## Sc3GaO (Cmcm)
DFT (r2SCAN) results
electrons per atom (filled shells, Sc 3d): 1.8
band centre from the Fermi level (filled shells, Sc 3d): -1.82 eV
electrons per atom (filled shells, Ga 4s): 1.3
band centre from the Fermi level (filled shells, Ga 4s): -6.49 eV
electrons per atom (filled shells, Ga 4p): 2.7
band centre from the Fermi level (filled shells, Ga 4p): -1.95 eV

## rhombohedral Al$_3$Co$_8$Cr$_4$Ge (#166)
DFT (r2SCAN) results
electrons per atom (filled shells, Cr 3d): 5.2
band centre from the Fermi level (filled shells, Cr 3d): -1.96 eV
electrons per atom (filled shells, Co 3d): 7.9
band centre from the Fermi level (filled shells, Co 3d): -1.94 eV
electrons per atom (filled shells, Al 3p): 2.5
band centre from the Fermi level (filled shells, Al 3p): -3.57 eV

## La2MnIr3Ge4 (P-4m2)
DFT (r2SCAN) results
electrons per atom (filled shells, La 5d): 2.2
band centre from the Fermi level (filled shells, La 5d): -2.72 eV
electrons per atom (filled shells, La 4f): 0.2
band centre from the Fermi level (filled shells, La 4f): -1.85 eV
electrons per atom (filled shells, Mn 3d): 5.5
band centre from the Fermi level (filled shells, Mn 3d): -3.04 eV

## FrAgCu2Cl4 (I222)
r2SCAN+rVV10 results
electrons per atom (filled shells, Ag 4d): 9.9
band centre from the valence band top (filled shells, Ag 4d): -2.61 eV
electrons per atom (filled shells, Cu 3d): 9.7
band centre from the valence band top (filled shells, Cu 3d): -1.14 eV
electrons per atom (filled shells, Cl 3p): 5.6
band centre from the valence band top (filled shells, Cl 3p): -3.68 eV

## monoclinic WCaSrBaO$_6$ (#8)
DFT (r2SCAN) results
electrons per atom (filled shells, Ba 5p): 5.9
band centre from the valence band top (filled shells, Ba 5p): -10.35 eV
electrons per atom (filled shells, W 5d): 3.0
band centre from the valence band top (filled shells, W 5d): -3.80 eV
electrons per atom (filled shells, O 2p): 5.1
band centre from the valence band top (filled shells, O 2p): -1.75 eV

## orthorhombic BiPd$_5$ (#67)
DFT (r2SCAN) results
electrons per atom (filled shells, Pd 4d): 9.4
band centre from the Fermi level (filled shells, Pd 4d): -2.51 eV
electrons per atom (filled shells, Bi 6s): 1.7
band centre from the Fermi level (filled shells, Bi 6s): -11.50 eV
electrons per atom (filled shells, Bi 6p): 3.0
band centre from the Fermi level (filled shells, Bi 6p): -4.48 eV

## MnCu4Au (F-43m)
DFT (r2SCAN) results
electrons per atom (filled shells, Mn 3d): 5.5
band centre from the Fermi level (filled shells, Mn 3d): -3.51 eV
electrons per atom (filled shells, Cu 3d): 9.8
band centre from the Fermi level (filled shells, Cu 3d): -3.07 eV
electrons per atom (filled shells, Au 5d): 9.7
band centre from the Fermi level (filled shells, Au 5d): -4.93 eV

## tetragonal RhCrAlO$_6$ (#102)
DFT (r2SCAN) results
electrons per atom (filled shells, O 2p): 4.9
band centre from the Fermi level (filled shells, O 2p): -3.71 eV

## rhombohedral Pu$_3$BaCs$_4$O$_{12}$ (#148)
r2SCAN+U results
electrons per atom (filled shells, Cs 5p): 5.9
band centre from the valence band top (filled shells, Cs 5p): -7.02 eV
electrons per atom (filled shells, Ba 5p): 5.9
band centre from the valence band top (filled shells, Ba 5p): -11.41 eV
electrons per atom (filled shells, Pu 6d): 1.6
band centre from the valence band top (filled shells, Pu 6d): -3.51 eV

## orthorhombic BiAgOF$_2$ (#63)
DFT (r2SCAN) results
electrons per atom (filled shells, O 2p): 5.0
band centre from the valence band top (filled shells, O 2p): -3.43 eV
electrons per atom (filled shells, F 2p): 5.6
band centre from the valence band top (filled shells, F 2p): -4.58 eV

## tetragonal Ag$_2$CaSiTe$_4$ (#121)
r2SCAN+rVV10 results
electrons per atom (filled shells, Ag 4d): 9.9
band centre from the valence band top (filled shells, Ag 4d): -3.86 eV
electrons per atom (filled shells, Si 3p): 2.5
electrons per atom (filled shells, Te 5s): 1.8
band centre from the valence band top (filled shells, Te 5s): -11.11 eV
electrons per atom (filled shells, Te 5p): 4.7

## triclinic FeC$_3$O$_3$S (#2)
r2SCAN+rVV10 results
electrons per atom (filled shells, S 3p): 4.1
band centre from the valence band top (filled shells, S 3p): -3.36 eV

## monoclinic C$_6$H$_8$CdClO$_3$P (#15)
r2SCAN+rVV10 results
electrons per atom (filled shells, P 3p): 1.7
band centre from the valence band top (filled shells, P 3p): -5.71 eV
electrons per atom (filled shells, O 2p): 5.1
band centre from the valence band top (filled shells, O 2p): -3.68 eV
electrons per atom (filled shells, Cl 3p): 5.7
band centre from the valence band top (filled shells, Cl 3p): -1.73 eV

## K2Na3InO4 (Pnnm)
DFT (r2SCAN) results
electrons per atom (filled shells, O 2p): 5.2
band centre from the valence band top (filled shells, O 2p): -0.73 eV

## tetragonal Ni$_9$MoTi$_2$ (#123)
DFT (r2SCAN) results
electrons per atom (filled shells, Ti 3d): 2.9
band centre from the Fermi level (filled shells, Ti 3d): -3.26 eV
electrons per atom (filled shells, Mo 4d): 5.4
band centre from the Fermi level (filled shells, Mo 4d): -3.47 eV
electrons per atom (filled shells, Ni 3d): 8.8
band centre from the Fermi level (filled shells, Ni 3d): -2.65 eV

## orthorhombic GaIr$_6$Cr$_5$ (#71)
DFT (r2SCAN) results
electrons per atom (filled shells, Ga 4p): 2.5
band centre from the Fermi level (filled shells, Ga 4p): -4.35 eV

## cubic GaAgCuMg (#216)
DFT (r2SCAN) results
electrons per atom (filled shells, Ga 4p): 3.2
band centre from the Fermi level (filled shells, Ga 4p): -3.36 eV

## cubic ZnCuIrMg (#216)
DFT (r2SCAN) results
electrons per atom (filled shells, Ir 5d): 8.7
band centre from the Fermi level (filled shells, Ir 5d): -2.39 eV
electrons per atom (filled shells, Cu 3d): 9.8
band centre from the Fermi level (filled shells, Cu 3d): -3.16 eV
electrons per atom (filled shells, Zn 3d): 10
band centre from the Fermi level (filled shells, Zn 3d): -7.24 eV

## rhombohedral Ca$_3$SF$_3$ (#148)
DFT (r2SCAN) results
electrons per atom (filled shells, S 3p): 5.4
band centre from the valence band top (filled shells, S 3p): -3.90 eV
electrons per atom (filled shells, F 2p): 5.8
band centre from the valence band top (filled shells, F 2p): -7.49 eV

## Heusler LiNi2Ge (Fm-3m)
DFT (r2SCAN) results
electrons per atom (filled shells, Ni 3d): 9.0
band centre from the Fermi level (filled shells, Ni 3d): -2.06 eV
electrons per atom (filled shells, Ge 4s): 1.4
band centre from the Fermi level (filled shells, Ge 4s): -9.91 eV
electrons per atom (filled shells, Ge 4p): 3.4
band centre from the Fermi level (filled shells, Ge 4p): -4.29 eV

## tetragonal GaNi$_{14}$Ti (#123)
DFT (r2SCAN) results
electrons per atom (filled shells, Ti 3d): 3.0
band centre from the Fermi level (filled shells, Ti 3d): -2.80 eV
electrons per atom (filled shells, Ni 3d): 8.8
band centre from the Fermi level (filled shells, Ni 3d): -2.25 eV
electrons per atom (filled shells, Ga 4s): 1.3
band centre from the Fermi level (filled shells, Ga 4s): -7.96 eV

## rhombohedral Ba$_5$H$_4$S$_2$ (#166)
r2SCAN+rVV10 results
electrons per atom (filled shells, Ba 5p): 6.0
band centre from the Fermi level (filled shells, Ba 5p): -13.97 eV
electrons per atom (filled shells, H 1s): 1.6
band centre from the Fermi level (filled shells, H 1s): -3.51 eV
electrons per atom (filled shells, S 3p): 5.5
band centre from the Fermi level (filled shells, S 3p): -2.96 eV

## tetragonal CuCaSr$_2$Ba (#123)
DFT (r2SCAN) results
electrons per atom (filled shells, Ba 5p): 6.0
band centre from the Fermi level (filled shells, Ba 5p): -14.43 eV
electrons per atom (filled shells, Cu 3d): 9.9
band centre from the Fermi level (filled shells, Cu 3d): -3.24 eV

## tetragonal Ga$_2$AuY$_5$ (#140)
DFT (r2SCAN) results
electrons per atom (filled shells, Ga 4p): 2.6
band centre from the Fermi level (filled shells, Ga 4p): -1.76 eV